Mg2Ir3P (R-3m)
functional: r²SCAN
mean atomic volume: 15 Å³ per atom

ScW4O12 (C2/m)
functional: r2SCAN+U
mean atomic volume: 12 Å³ per atom

GdPd2O4 (I4_1/a)
functional: r²SCAN
mean atomic volume: 12 Å³ per atom

Cs3KAu3 (C2/m)
functional: r²SCAN
mean atomic volume: 46 Å³ per atom

Sc4AlGe7 (I-4m2)
functional: r²SCAN
mean atomic volume: 18 Å³ per atom

Ba6PdSe5 (C2/m)
functional: r2SCAN+rVV10
mean atomic volume: 36 Å³ per atom

MgGa2TiO6 (R3)
functional: r²SCAN
mean atomic volume: 10 Å³ per atom

Ba4Zn3Ga (Pmm2)
functional: r²SCAN
mean atomic volume: 35 Å³ per atom

Cs2Li2HfPo4 (C222)
functional: r2SCAN+rVV10
mean atomic volume: 39 Å³ per atom

K2Ge(OH)6 (R-3)
functional: r²SCAN
mean atomic volume: 10 Å³ per atom

LaCrTe3 (Pnma)
functional: r2SCAN+rVV10
mean atomic volume: 28 Å³ per atom

Ca2Pd3In5 (Cmc21)
functional: r²SCAN
mean atomic volume: 22 Å³ per atom

Co2Rh5Ir3 (C2/m)
functional: r²SCAN
mean atomic volume: 13 Å³ per atom

CsCuZnF6 (P312)
functional: r²SCAN
mean atomic volume: 17 Å³ per atom

CuNi3Sn2S8 (Imm2)
functional: r²SCAN
mean atomic volume: 18 Å³ per atom

Fe2CoRuP2 (Pmc2_1)
functional: r²SCAN
mean atomic volume: 11 Å³ per atom

MnI2Br5 (I4)
functional: r2SCAN+rVV10
mean atomic volume: 33 Å³ per atom

Cs2Li2B2P4O15 (P-1)
functional: r²SCAN
mean atomic volume: 14 Å³ per atom

Y4AuTeS2 (P2/m)
functional: r²SCAN
mean atomic volume: 24 Å³ per atom

Na3PaTi2S6 (C2/m)
functional: r²SCAN
mean atomic volume: 20 Å³ per atom

Rb4Ce3InSe8 (R-3m)
functional: r2SCAN+rVV10
mean atomic volume: 32 Å³ per atom

MnGa2F6 (C2/c)
functional: r2SCAN+U
mean atomic volume: 15 Å³ per atom

PbS2 (Pnnm)
functional: r2SCAN+rVV10
mean atomic volume: 28 Å³ per atom

CsLa2CuS4 (Cmcm)
functional: r2SCAN+rVV10
mean atomic volume: 27 Å³ per atom

Sr4PtN (C2/c)
functional: r²SCAN
mean atomic volume: 30 Å³ per atom

BaPd2Al9 (P6/mmm)
functional: r²SCAN
mean atomic volume: 19 Å³ per atom

CaInGaSn (Pmmm)
functional: r²SCAN
mean atomic volume: 24 Å³ per atom

Cs2LiScAt6 (Fm-3m)
functional: r2SCAN+rVV10
mean atomic volume: 43 Å³ per atom

Na4Np3TaN8 (R-3m)
functional: r²SCAN
mean atomic volume: 14 Å³ per atom

KRaAmWO6 (F-43m)
functional: r²SCAN
mean atomic volume: 15 Å³ per atom

K4La3NpTe8 (R-3m)
functional: r2SCAN+rVV10
mean atomic volume: 38 Å³ per atom

Cs2HgBe2I6 (P-1)
functional: r2SCAN+rVV10
mean atomic volume: 41 Å³ per atom